DFT results

With HISS, we obtain for a single N-for-O substitution in an amorphous oxide with cation composition In:Ga:Zn = 2:3:1 (original local environment of the O site: 1 Ga at 1.91 Å, 2 Zn at 1.95 and 1.98 Å, 1 In at 2.20 Å) (remark: a learned potential made the glass; not checked against measurements, and a related check on crystals missed; a single hole may be bound too weakly; one site in one model) an acceptor level (−/0) below E_c of 2.01 eV and an acceptor ionization energy (−/0) of 1.65 eV.

With ωB97M-V//PBE0-D3(BJ), we obtain for the gas-phase reaction Pt(PMe3)3 → Pt(PMe3)2 + PMe3 (remark: not checked against measurements) a bond strength as the dissociation enthalpy at T = 298 K of 100.4 kJ mol⁻¹, a reaction Gibbs energy, Δ_rG, at T = 298 K and p = 1 bar of 54 kJ mol⁻¹, a reaction Gibbs energy, Δ_rG, at T = 500 K and p = 1 bar of 20 kJ mol⁻¹ and a reaction Gibbs energy, Δ_rG, at T = 700 K and p = 1 bar of -13 kJ mol⁻¹.

Calculations on IrH(PF3)4 adsorbed on CO-precovered Ir(111) with 5.6 CO per nm² (A = 1.61 nm²) with RPBE//rev-vdW-DF2 (remark: the same calculation in rev-vdW-DF2 missed its lab check on clean surfaces; an adsorbed state may be short-lived) yield an adsorption energy, with more negative values meaning stronger binding of 0.57 eV and an adsorption energy difference from the bare surface (positive if weaker) of 0.12 eV.

Calculations on near-interfacial oxygen vacancy in the GeO2/Ge(001) system (0.8 Å into the Ge from interface 2, at a site bonded to 2 Ge, Fermi level at the VBM of Ge, against O2 molecules) with DFT-r2SCAN (remark: one site in one model; not checked against measurements) yield an E_form(q = 0) of 3.17 eV.